Formula	Case	Theory	Remark	Result
gaseous Mo(acac)3	acac: acetylacetonato	r2SCAN-D4//PBE0-D3(BJ)	-	BS-doublet energy relative to the quartet state 50.7 kJ/mol
gaseous RuF5	-	r2SCAN-D4//PBE0-D3(BJ)	-	BS-doublet energy relative to the quartet state 60.0 kJ/mol
gaseous WI3	-	ωB97M(2)//PBE0-D3(BJ)	-	BS-doublet energy relative to the quartet state 59.1 kJ/mol
gaseous IrBr2	-	ωB97M(2)//PBE0-D3(BJ)	spin-orbit coupling is treated only roughly	BS-doublet energy relative to the quartet state 49.9 kJ/mol
gaseous TiMe	-	ωB97M-V//PBE0-D3(BJ)	-	BS-doublet energy relative to the quartet state 19.6 kJ/mol
gaseous MoI3	-	r2SCAN-D4//PBE0-D3(BJ)	-	BS-doublet energy relative to the quartet state 53.2 kJ/mol
gaseous CoCl2(AsH3)	-	ωB97M-V//PBE0-D3(BJ)	-	BS-doublet energy relative to the quartet state 70.6 kJ/mol
gaseous TaF2	-	ωB97M(2)//PBE0-D3(BJ)	a ground state's spin is unsure	BS-doublet energy relative to the quartet state 17.1 kJ/mol
gaseous RhCl2	-	ωB97M(2)//PBE0-D3(BJ)	-	BS-doublet energy relative to the quartet state 42.3 kJ/mol
gaseous TiCl	-	PBE0-D3(BJ)	-	BS-doublet energy relative to the quartet state 53.8 kJ/mol
gaseous ZrH	-	ωB97M(2)//PBE0-D3(BJ)	spin-orbit coupling is treated only roughly; a ground state's spin is unsure	BS-doublet energy relative to the quartet state 12.0 kJ/mol
gaseous TiF	-	PBE0-D3(BJ)	-	BS-doublet energy relative to the quartet state 46.9 kJ/mol
gaseous RhBr2	-	ωB97M-V//PBE0-D3(BJ)	-	BS-doublet energy relative to the quartet state 42.2 kJ/mol
gaseous RuCl	-	ωB97M(2)//PBE0-D3(BJ)	spin-orbit coupling is treated only roughly	BS-doublet energy relative to the quartet state 64.7 kJ/mol
gaseous RuHI2	-	ωB97M-V//PBE0-D3(BJ)	-	BS-doublet energy relative to the quartet state 53.9 kJ/mol
gaseous WOBr	-	PBE0-D3(BJ)	-	energy of the broken-symmetry doublet relative to the quartet 55.5 kJ/mol
gaseous ZrBr	-	r2SCAN-D4//PBE0-D3(BJ)	spin-orbit coupling is treated only roughly; a ground state's spin is unsure	BS-doublet energy relative to the quartet state 23.2 kJ/mol
gaseous NbCl2	-	r2SCAN-D4//PBE0-D3(BJ)	-	BS-doublet energy relative to the quartet state 48.2 kJ/mol
gaseous RuBr	-	ωB97M-V//PBE0-D3(BJ)	spin-orbit coupling is treated only roughly	BS-doublet energy relative to the quartet state 63.0 kJ/mol
gaseous CoCl2(NH2Me)	-	PBE0-D3(BJ)	-	BS-doublet energy relative to the quartet state 72.8 kJ/mol
gaseous ZrI	-	ωB97M(2)//PBE0-D3(BJ)	spin-orbit coupling is treated only roughly	BS-doublet energy relative to the quartet state 17.1 kJ/mol
gaseous ZrCl	-	ωB97M-V//PBE0-D3(BJ)	spin-orbit coupling is treated only roughly; a ground state's spin is unsure	BS-doublet energy relative to the quartet state 0.8 kJ/mol
gaseous VCl2	-	ωB97M(2)//PBE0-D3(BJ)	-	BS-doublet energy relative to the quartet state 80.6 kJ/mol